According to DFT (r2SCAN), N on C's site with added H near the interface of SiO2 on 4H-SiC(11-20) (2.4 Å into the 4H-SiC from interface 1) (remark: one site in one model; one charge is only metastable; the passivant doesn't stay bonded at the defect; its depth differs with its charge; the same calculation in HSE06 missed its lab check) has an ε(+2/0) − E_VBM, 4H-SiC of -0.07 eV.